compound	symmetry	case	method	remark	result
low quartz (SiO2)	-	nearest-neighbor Hf(Si)–H(i) pair, spin magnetic moments of 1 and 0 μB in charge states 0 and -1, respectively, metastable in charge state 0	HSE	one charge is never the lowest (negative U)	generalized coordinate change ΔQ, charge states 0/-1 4.76 amu^½ Å; peak atomic displacement for the 0/-1 charge-state pair 1.06 angstrom
decomposition of C2H2* into 2 CH* over the Ru/Si-terminated (110) surface of RuSi in the CsCl structure	-	-	RPBE//rev-vdW-DF2	not checked against measurements	reaction energy at infinite separation of the adsorbed species 0.65 eV
a shorted capacitor of polar (Pca21) Hf0.5Zr0.5O2 (001) between Ti-ended TiN(111) electrodes	-	8 cation planes thick, ordered alloy, rock-salt TiN strained to fit the film, abrupt single-domain model, polarization counted from cubic fluorite, with 1/2 O added for each outermost cation at its top interface, polarized away from the top interface	LDA on r2SCAN+rVV10 geometries	not checked against measurements; the film became distorted at an interface; the reference film became distorted at an interface; includes any change in the interface's reconstruction	oxidation energy of the stoichiometric interface (relative to O2 at 0 K, uncorrected) -5.86 eV per O added
gas-phase dissociative ionization e⁻ + Ru(acac)2(CO)2 → Ru(acac)2(CO)⁺ + CO + 2 e⁻	-	acac: acetylacetonato	B2GP-PLYP-D3(BJ)//ωB97X-D3(BJ)	not checked against measurements	Eth (thermochemical, 0 K) 8.78 eV
nitrogen vacancy near the Si4O5N2/Si(001) interface	-	z = 0.1 Å into a-Si4O5N2 (z = 0 at interface 2), bonding neighbors: 3 Si	HSE	one site in one model; the defect moves or rebonds away from this site; this method missed its lab check	isotropic 29Si hyperfine splitting constant of the atom bearing the most spin density, in the 0 charge state -57.0 MHz
electron-induced dipolar dissociation of gaseous InCl(NH3) into Cl⁻ and In(NH3)⁺	-	-	ωB97M-V//ωB97X-D3(BJ)	not checked against measurements	Eth (thermochemical, 0 K) 5.91 eV
hydroxyl-covered α-Al2O3(0001) surface bearing 15.3 bridging OH groups nm⁻²	-	reaction O-SiMe3* + TiCl4 → O-TiCl3* + SiMe3Cl (inhibitor's displacement; following O-H* + SiMe3(NMe2) → O-SiMe3* + HNMe2; the grafted Si is bonded to one O of the surface), 1.37 nm² simulation cell	RPBE//r2SCAN+rVV10	not checked against measurements	pre-reaction adsorption energy, negative when bound 0.29 eV; energy of the separated products relative to the separated reactants, at the best site found -1.09 eV
Cl substituting for Cu at the coincidence interface of Al-terminated θ-CuAl2(001) with TiN(001)	-	area per solute 0.72 nm², supercell with 1:4 surface cells, rotation angle 0°, in-plane strains in TiN of 0.3% and 0.3%	r²SCAN	not checked against measurements; an idealized interface, with no sites tried inside the TiN	bulk-to-free-surface segregation energy of a substitutional solute, bulk CuAl2 to CuAl2 fracture surface (negative ⇒ segregation favoured) -3.15 eV
dissociation of adsorbed Mo(OH)N into adsorbed MoON and H on Mo/N-terminated β-Mo2N(001)	-	-	harmonic transition-state theory on RPBE//rev-vdW-DF2	-	decadic logarithm of the forward rate coefficient in s⁻¹ at 200 °C -0.3; decadic logarithm of the forward rate coefficient in s⁻¹ at 300 °C 2.0; decadic logarithm of the forward rate coefficient in s⁻¹ at 400 °C 3.7; log10 of the reverse reaction rate per site in s⁻¹ at unit coverages and 300 °C 0.8
polar orthorhombic (Pca21) Hf0.5Zr0.5O2 with Y on 6.25% of the cation sites, Gd on 6.25% of the cation sites and compensating vacancies on 3.12% of the O sites	-	stress-free, one quasi-random Hf14Zr14Y2Gd2O62 cell, single domain, axis 1 the long one and 3 along the polarization as counted from fluorite	r2SCAN+rVV10	-	e33^clamped-ion 0.51 C/m2; internal-strain part of the piezoelectric stress constant e33 -1.30 C/m2; elastic constant C33 without internal-strain relaxation 420 GPa
gas-phase abstraction pathway from SiH3N(CH3)2 + OH to SiH2N(CH3)2 + H2O	-	-	transition-state theory with Eckart tunneling on ωB97M-V//ωB97X-D3(BJ)	overstated, as the saddle lies below the reactants	log10(k∞/cm³ molecule⁻¹ s⁻¹) at 100 °C -12.0; log10(k∞/cm³ molecule⁻¹ s⁻¹) at 200 °C -12.1; log10(k∞/cm³ molecule⁻¹ s⁻¹) at 300 °C -12.1; log10(k∞/cm³ molecule⁻¹ s⁻¹) at 400 °C -12.1
reaction of adsorbed H2 with adsorbed O to give adsorbed OH and adsorbed H on Ru(0001) pre-covered with 11.8 O atoms per nm²	-	periodic surface cell of 1.02 square nanometres	r2SCAN+rVV10//rev-vdW-DF2	the same calculation in rev-vdW-DF2 missed its lab check on clean surfaces' barriers	reverse activation barrier from the separately adsorbed products 1.49 eV
elementary step CHOH* + * → HCO* + H* on tetragonal MoSi2(112) with Si termination	-	-	harmonic transition-state theory on RPBE//rev-vdW-DF2	the surface itself rearranges	decadic logarithm of the forward rate coefficient in s⁻¹ at 200 °C 7.1; decadic logarithm of the forward rate coefficient in s⁻¹ at 300 °C 8.2; decadic logarithm of the forward rate coefficient in s⁻¹ at 400 °C 9.0
reaction RhF(CO)2(g) + e⁻ → Rh(CO)2(g) + F⁻(g)	-	-	ωB97M-V//ωB97X-D3(BJ)	not checked against measurements	Eth (thermochemical, 0 K) 1.05 eV
2H-WS2	P63/mmc	Hf(W) center	DD-RSH-CAM	spin-orbit coupling matters here, and is left out; less sure for a partly filled d or f shell	acceptor ionization energy (0/1-) 0.27 eV; acceptor level (0/1-) below Ec 1.35 eV; double acceptor level (1-/2-) above Ev 0.79 eV; double acceptor level (1-/2-) below Ec 0.83 eV
cristobalite-like GeSe2	I-42d	Cr(Ge) center	HSE	less sure for a partly filled d or f shell; a charge may not be stable; the host's gap may be too narrow; this method missed its lab check	donor level (1+/0) above Ev 0.03 eV; donor ionization energy (1+/0) 2.45 eV
reaction Ti(NH3)(Cp)* → Ti(NH2)(Cp)* + H* on N/Ti-terminated TiN(100)	-	-	rev-vdW-DF2	this method puts whole depositions too far uphill	reaction energy at infinite separation of the adsorbed species -0.70 eV
MoN	Pnma	nickel hopping between interstitial positions, lattice constants b < c < a	optB86b-vdW on r2SCAN geometries	not checked against measurements; the perfect host can distort, which makes this less sure	Em along [010] 2.45 eV; 3D migration barrier 2.78 eV; E_sol of Ni at the highest saddle point (μ_Ni = E_bulk) 6.89 eV
bare (100)-oriented germanium surface with asymmetric dimers in a primitive (2×2) pattern	-	C atom (bonded to 2 H, C and S) of intact adsorbed EtSH, adsorbed at a surface density of 0.78 × 10¹⁴ per cm²	r2SCAN on r2SCAN+rVV10 geometries	less sure, as electrons probably drifted into a level that the hole pulls down	C Bader charge (core-hole state, incl. hole charge) -1.11 e; extra electrons in the adsorbate's Bader volumes with the core hole relative to the ground state (overestimate of charge transfer) 0.32
CH2BrCH2⁺ (rearranged) + H + 2e⁻ channel in the electron ionization of gas-phase C2H5Br	-	parent molecule: bromoethane	ωB97M-V//ωB97X-D3(BJ)	-	Eth (thermochemical, 0 K) 11.79 eV
nitrogen substituting for oxygen in amorphous indium gallium zinc oxide (In:Ga:Zn = 2:1:2)	-	O site with d(O–Zn) = 1.96 Å and d(O–In) = 2.10, 2.18, 2.33 Å in the defect-free cell	HSE	a learned potential made the glass; not checked against measurements, and a related check on crystals missed; a single hole may be bound too weakly; one site in one model; may include the glass's own relaxation; includes a lasting rearrangement of the glass	donor ionization energy (1+/0) 0.09 eV; donor level (1+/0) above Ev 2.31 eV
SiClN(C(CH3)(NCH(CH3)2))(CH(CH3)2) adsorbed at the CoSi(100) facet with mixed cobalt and silicon termination	-	-	rev-vdW-DF2	-	length of the longest C-N bond within the adsorbed species 1.49 angstrom; d_N–Si of the adsorbed species 1.82 angstrom; d_Si–Cl of the adsorbed species 2.24 angstrom
gas-phase reaction Ge(NHtBu)4 → Ge(NH2)(NHtBu)3 + Me2C=CH2	-	-	transition-state theory on PBE0-D3(BJ)	not checked against measurements	log10 of the high-pressure-limit unimolecular rate constant k∞ in s⁻¹ at 200 °C -16.1; log10 of the high-pressure-limit unimolecular rate constant k∞ in s⁻¹ at 300 °C -11.0; log10 of the high-pressure-limit unimolecular rate constant k∞ in s⁻¹ at 400 °C -7.4
gas-phase reaction PbI3 → PbI2 + I	-	-	a collision-limit estimate on r2SCAN-D4//PBE0-D3(BJ)	not checked against measurements	upper-limit estimate of log10(k∞ / s⁻¹) at T = 200 °C 7.9; upper-limit estimate of log10(k∞ / s⁻¹) at T = 300 °C 9.3; upper-limit estimate of log10(k∞ / s⁻¹) at T = 400 °C 10.4